We ran PET-OMat-S (machine-learned potential) on InAlPSb in P3m1, no. 156 and found that its E_form is -0.15 eV per atom.

We ran HSE on the (010) face of BiAs3Se6 in P21/m, no. 11 (7.7 Å thick layer) and found that its VBM depth below vacuum is 5.65 eV.

When a neutral Au vacancy (site 3 of 3) in Au5Ag in P4/mmm (24-atom cell) is calculated with LDA, the DOS within ~0.4 eV of EF is 0.308 states/eV per atom.

We ran HISS on the (001) surface of KMnO4 in Pnma (3.7 Å film) and found that its conduction band minimum below the vacuum level is 4.92 eV.

We ran r²SCAN on the (100) face of cobalt monosilicide in Pnma, no. 62 (5.3 Å thick layer) and found that its mean nearest-neighbour distance is 2.315 angstrom, its film thickness measured between the outermost atomic centers is 4.590 angstrom and its minimum distance between any two atoms is 2.291 angstrom.

When P_Te in ordered PbSe0.75Te0.25 in P4/mmm, no. 123 (site fraction 1/4) is calculated with GGA-PBEsol, the energy of substitution is 1.14 eV.

We ran r2SCAN+rVV10 on the (001) face of ScHfNi in Pnma, no. 62 (7.6 Å thick layer) and found that its surface energy is 2.04 J m⁻².

We ran SCAN+rVV10 on a 2D form of MgPSe3 and found that its conduction band minimum below the vacuum level is 3.73 eV.

When Sr3TiFe2O9 in P-3m1 is calculated with r2SCAN-L, the DOS within ~0.4 eV of EF is 0.199 states/eV per atom, the spin polarization near the Fermi level is -10.62 % and the largest on-site spin moment is 3.055 μB.

When Hf_Sc (site 2 of 2) in Sc2TiVO6 in R3, no. 146 (25% Hf substitution) is calculated with SCAN (remark: not the ground state), the total magnetic moment per cell is 7 μB and the largest on-site spin moment is 2.439 μB.

When Pb_Bi in Y4GeBiSe2 in P2/m, no. 10 (site fraction 1/4) is calculated with r²SCAN, the energy of substitution is 0.71 eV.

When neutral C_i in Zr4FeGa in P4/mcc, no. 124 (supercell size: 24 atoms, reference: pure elements) is calculated with LDA (remark: doubtful: it includes the strain energy of another functional's geometry), the defect formation enthalpy ΔHf is -0.36 eV.

We ran r²SCAN on neutral He_i in SrAs in P-6m2, no. 187 (As-rich environment, 32 atoms per supercell) and found that its defect formation enthalpy ΔHf is 0.39 eV.

We ran rVV10 on MoVS3Se in P3m1, no. 156 and found that its a-axis length is 3.250 angstrom and its c-axis lattice parameter is 24.84 angstrom.

When Ba2CdZnO2S2 in P3m1 is calculated with HSE, the computed largest spacing between adjacent energy levels near the Fermi level is 3.197 eV and the computed HOMO-LUMO gap is 3.197 eV.

We ran HSEsol on the (110) surface of ZrO2 in Pca21 (3.6 Å film) and found that its computed Eg is 4.93 eV. In the lab, bulk ZrO2 (phase not stated) shows a band gap of 5.8 eV.

When manganese distannide in I4/mcm, no. 140 is calculated with r²SCAN, the a-axis length is 6.791 angstrom, the c-axis lattice parameter is 5.434 angstrom, the density ρ is 7.749 g/cc, the mean nearest-neighbour distance is 2.825 angstrom and the mean interatomic distance between manganese and its 10 nearest neighbouring atoms is 2.846 angstrom. When MnSn2 (I4/mcm) is measured, a = 6.659 Å (CuAl2 (C16) type, X-ray diffraction).

When SrPtAuAl5 in Imm2 is calculated with HSE (remark: doubtful: it includes the strain energy of another functional's geometry), the E_form is -0.70 eV per atom.

When the (101) face of Y5Au4Al in P4/mmm, no. 123 (7.0 Å thick layer) is calculated with GGA-PBEsol, the surface energy is 1.41 J m⁻².

When Ga_B in Ca3Pd9B2Ge in P-3m1, no. 164 (site fraction 1/4) is calculated with GGA-PBEsol, the DOS within ~0.4 eV of EF is 0.320 states/eV per atom.

When neutral V_Si in Tl2MnSiSe4 in I-42m, no. 121 (32-atom supercell) is calculated with r²SCAN (remark: not the ground state), the total magnetic moment per cell is 16 μB and the largest on-site spin moment is 4.314 μB.

We ran r²SCAN on the (110) face of Ru2CoNi2Al5 in P4/mmm, no. 123 (4.2 Å thick layer) (remark: doubtful) and found that its net spin moment is 0.12 μB per atom.

When a neutral Ga vacancy (next to 3 As and 1 Sb) in In2Ga4As5Sb in C2 (24-atom cell, from the pure elements) is calculated with optB88-vdW (remark: doubtful: it includes the strain energy of another functional's geometry), the defect formation enthalpy ΔHf is 1.70 eV.

We ran GGA-PBEsol on the (010) face of WMoGe2Si2 in Amm2, no. 38 (9.2 Å thick layer) and found that its surface energy is 2.17 J m⁻².